First-principles data

According to HSE06 with spin–orbit coupling, HgₓCd₁₋ₓS (x = 0.375)/Hg₀.₃₇₅Cd₀.₆₂₅S₀.₈₇₅Te₀.₁₂₅, (001) orientation, at the in-plane lattice constant of Hg₀.₃₇₅Cd₀.₆₂₅S has a CBO (Hg₀.₃₇₅Cd₀.₆₂₅S₀.₈₇₅Te₀.₁₂₅ − Hg₀.₃₇₅Cd₀.₆₂₅S) of -0.00690 eV, a VBO (Hg₀.₃₇₅Cd₀.₆₂₅S − Hg₀.₃₇₅Cd₀.₆₂₅S₀.₈₇₅Te₀.₁₂₅) of -0.475 eV, a computed Eg(Hg₀.₃₇₅Cd₀.₆₂₅S) of 1.37 eV and a computed Eg(Hg₀.₃₇₅Cd₀.₆₂₅S₀.₈₇₅Te₀.₁₂₅) of 0.887 eV.